Calculated properties

Crystal & Symmetry & System & Functional & Remark & Result & lab value \\
\hline
stannite Cu₂ZnGeS₄ & I-42m, no. 121 & substitutional cadmium impurity at the germanium site, 1 in 4 & DD-RSH-CAM & - & theoretical widest gap near the Fermi level 1.440 eV; theoretical gap between filled and empty levels 0.000 eV & undoped Cu2ZnGeS4 (stannite, I-42m): band gap = 2.25 eV (300 K, direct) \\
CaV$_{2}$O$_{5}$ & P2$_{1}$/m, No. 11 & - & DFT (PBEsol) & doubtful & theoretical widest gap near the Fermi level 2.466 eV & - \\